Formula; Case; Theory; Remark; C 1s BE (vs. E_vac of the adsorbate-free surface, one-point calibration to experiment) [eV]
amorphous HfO2 with 6.7 F per nm²; C atom (bonded to 2 O and C) of intact adsorbed acetic acid, coverage 0.84 per nm²; HSE06 ΔSCF on r2SCAN+rVV10 geometries; "its lab check passed, but had no case like this; one small patch, and a learned potential made the glass; the surface is metastable, as it has a lower form; at best metastable, as a reacted form is lower; a bond of the surface opens; less sure, as electrons probably drifted into a level that the hole pulls down"; 295.77
(101)-oriented α-cristobalite SiO₂ with a single-silanol surface concentration of 4.9 × 10¹⁴ cm⁻²; "C atom (in C3H9ClSbSeSi; bonded to 3 H and Si; one of 3 alike) of the adsorbed product of the step O-SbCl2* + Se(SiMe3)2 → O-SbCl(Se(SiMe3))* + SiMe3Cl (earlier: SbCl3 binds at O-H and loses Cl as HCl), coverage = 0.61/nm2"; PBEsol ΔSCF on r2SCAN+rVV10 geometries; "its lab check passed, but had no case like this; the product may have lower forms; less sure, as electrons probably drifted into a level that the hole pulls down"; 289.53
α-Al₂O₃ (0001) (hydroxylated, bridging OH: 15.3 nm⁻²); "C atom (in C3NiO3; bonded to O and Ni; one of 3 alike) of the adsorbed product of the step Ni(CO)4 → Ni(CO)3* + CO, coverage = 0.73/nm2"; r2SCAN ΔSCF on r2SCAN+rVV10 geometries; "its lab check passed, but had no case like this; the product may have lower forms; less sure, as electrons probably drifted into a level that the hole pulls down"; 291.81
clean β-Si₃N₄(0001) surface; "C atom (in C3H7O; bonded to H, O and 2 C) of reacted iPrOH (split into C3H7O (on Si) and H (on N)), coverage = 0.67/nm2"; HSE06 ΔSCF on r2SCAN+rVV10 geometries; "its lab check passed, but had no case like this; the surface is metastable, as it has a lower form; other products may be lower"; 291.60
(2×1)-reconstructed Si(100) surface with one Si–OH and one Si–H per dimer, all Si–OH on the same side of the row; "C atom (in a molecule with no bond to the surface; bonded to 3 H and N; one of 2 alike) of intact adsorbed HNMe2, coverage = 0.85/nm2"; HSE06 ΔSCF on r2SCAN+rVV10 geometries; the surface is metastable, as it has a lower form; 290.46